Calculated properties

With PET-OMat-S (machine-learned potential), we obtain for the (311) face of L12 NbRh3 (slab thickness = 7.0 Å) a surface energy of 2.6 J m⁻². Calculations on the (101) face of tetragonal Nb-Cr-Fe compound Nb5Cr4Fe (space group P4/mmm, No. 123) (slab thickness = 9.0 Å) with r²SCAN yield a surface energy of 2.5 J m⁻². Calculations on the (001) face of tetragonal Fe-Co compound Fe3Co2 (space group I4/mmm, No. 139) (slab thickness = 14.1 Å) with BEEF-vdW (remark: doubtful: it includes the strain energy of another functional's geometry) yield a surface energy of 2.6 J m⁻². With r²SCAN, we obtain for the (110) face of tetragonal Fe-Pt-Zn compound FePt2Zn (space group P4/mmm, No. 123) (slab thickness = 3.9 Å) a surface energy of 2.0 J m⁻².